DFT results

r2SCAN+rVV10 predicts that tetragonal CdIn2SnAs4 in I-42m has a crystallographic density D_x of 5.63 g/cm^3, an E_compound − E_competing phases of 1 meV atom⁻¹ and a cohesive energy (E_coh) of 3.06 eV/atom.

Experimentally, Co2SiO4 (Fd-3m) has a density of 5.17 g/cm³ (spinel). DFT (r2SCAN) predicts that γ-Co2SiO4 has a crystallographic density D_x of 5.18 g/cm^3, an E_compound − E_competing phases of 82 meV atom⁻¹ and a cohesive energy (E_coh) of 5.54 eV/atom.

DFT (r2SCAN) gives Ga5Ge in Cmmm a crystallographic density D_x of 6.44 g/cm^3, an E_compound − E_competing phases of 202 meV atom⁻¹, a cohesive energy (E_coh) of 2.81 eV/atom and a N(E_F) of 0.36 per eV per atom.

r2SCANh predicts that cubic Mg32Si15B in Im-3m has a crystallographic density D_x of 2.01 g/cm^3 and an E_compound − E_competing phases of 34 meV atom⁻¹.

r2SCAN0 predicts that TlMg8Sc15O32 in R-3m (no spin) has a crystallographic density D_x of 3.95 g/cm^3.

When ZrO2 (P42/nmc) is measured, the density is 6.09 g/cm³ (tetragonal, ceramic, Y2O3-stabilised). When ZrO2 (phase not stated) is measured, the cohesive energy is 7.573 eV per atom (heats of formation). DFT (r2SCAN) predicts that ZrO2 in P42/nmc has a crystallographic density D_x of 6.04 g/cm^3, an E_compound − E_competing phases of 27 meV atom⁻¹ and a cohesive energy (E_coh) of 7.49 eV/atom.

DFT (r2SCAN) predicts that trigonal Ca2Au6Sn in P-3m1 has a crystallographic density D_x of 11.78 g/cm^3, an E_compound − E_competing phases of 6 meV atom⁻¹, a cohesive energy (E_coh) of 3.68 eV/atom and a N(E_F) of 0.30 per eV per atom.

r2SCAN+U predicts that triclinic Sr4Ca3CdCo4(PO4)8 in P1 has a crystallographic density D_x of 4.01 g/cm^3 and an E_compound − E_competing phases of 13 meV atom⁻¹.

When GdVO4 (zircon, I41/amd) is measured, the density is 5.48 g/cm³ (single crystal). DFT (r2SCAN) gives tetragonal GdVO4 in I41/a a crystallographic density D_x of 6.18 g/cm^3, an E_compound − E_competing phases of 22 meV atom⁻¹ and a cohesive energy (E_coh) of 6.57 eV/atom.

DFT (r2SCAN) gives Mg3In2Se6 in R3 a crystallographic density D_x of 4.15 g/cm^3, an E_compound − E_competing phases of 27 meV atom⁻¹ and a cohesive energy (E_coh) of 3.39 eV/atom.

DFT (r2SCAN) gives triclinic Pd15MoSe32 in P-1 a crystallographic density D_x of 7.00 g/cm^3, an E_compound − E_competing phases of 54 meV atom⁻¹, a cohesive energy (E_coh) of 3.38 eV/atom and a N(E_F) of 0.17 per eV per atom.

DFT (r2SCAN) predicts that tetragonal La8Hf15Ir16Hg in P-4m2 (no spin) has a crystallographic density D_x of 13.11 g/cm^3, a cohesive energy (E_coh) of 6.90 eV/atom and a N(E_F) of 0.801 per eV per atom.

DFT (r2SCAN) predicts that orthorhombic Hf3SnC in Cmcm has a crystallographic density D_x of 12.17 g/cm^3, an E_compound − E_competing phases of -26 meV atom⁻¹, a cohesive energy (E_coh) of 6.71 eV/atom and a N(E_F) of 0.41 per eV per atom.

DFT (r2SCAN) predicts that rhombohedral GeVO2 in R-3m has a crystallographic density D_x of 5.43 g/cm^3, an E_compound − E_competing phases of 184 meV atom⁻¹, a cohesive energy (E_coh) of 5.38 eV/atom and a N(E_F) of 0.18 per eV per atom.

r2SCAN+rVV10 predicts that CaIn2Te4 in I-4 has a crystallographic density D_x of 5.10 g/cm^3 and a cohesive energy (E_coh) of 3.26 eV/atom.

DFT (r2SCAN) gives Zn2SnSe4 in I-4 a crystallographic density D_x of 5.23 g/cm^3, an E_compound − E_competing phases of 22 meV atom⁻¹ and a cohesive energy (E_coh) of 2.98 eV/atom.

DFT (r2SCAN) predicts that orthorhombic YIrGa in Pnma has a crystallographic density D_x of 10.25 g/cm^3, an E_compound − E_competing phases of -26 meV atom⁻¹, a cohesive energy (E_coh) of 5.64 eV/atom and a N(E_F) of 0.55 per eV per atom.

DFT (r2SCAN) gives monoclinic InNb3O9 in P21 a crystallographic density D_x of 5.66 g/cm^3, an E_compound − E_competing phases of 58 meV atom⁻¹ and a cohesive energy (E_coh) of 6.29 eV/atom.

r2SCAN+rVV10 predicts that monoclinic Cu2GaAlSe2S2 in C2 has a crystallographic density D_x of 4.67 g/cm^3, an E_compound − E_competing phases of 29 meV atom⁻¹ and a cohesive energy (E_coh) of 4.06 eV/atom.

DFT (r2SCAN) gives hexagonal SrAgP in P63/mmc a crystallographic density D_x of 5.37 g/cm^3, an E_compound − E_competing phases of -56 meV atom⁻¹ and a cohesive energy (E_coh) of 3.57 eV/atom.

r2SCAN+rVV10 predicts that orthorhombic Ca3YTe4 in Cmmm has a crystallographic density D_x of 4.84 g/cm^3, an E_compound − E_competing phases of 21 meV atom⁻¹, a cohesive energy (E_coh) of 4.44 eV/atom and a N(E_F) of 0.28 per eV per atom.

As measured, Mn2TeO6 (P42/mnm) has a density of 5.69 g/cm³ (trirutile, powder, 293 K, pycnometry). r2SCAN+U predicts that Mn2TeO6 in P42/mnm has a crystallographic density D_x of 5.61 g/cm^3 and an E_compound − E_competing phases of -40 meV atom⁻¹.

DFT (r2SCAN) gives orthorhombic NiZr12Sn3O32 in Fmm2 (no spin) a crystallographic density D_x of 6.19 g/cm^3 and a cohesive energy (E_coh) of 6.76 eV/atom.

As measured, BaSnF4 (P4/nmm) has a density of 5.15 g/cm³ (tetragonal, X-ray density). r2SCAN+rVV10 predicts that tetragonal BaSnF4 in P4/nmm has a crystallographic density D_x of 5.49 g/cm^3, an E_compound − E_competing phases of -40 meV atom⁻¹ and a cohesive energy (E_coh) of 4.93 eV/atom.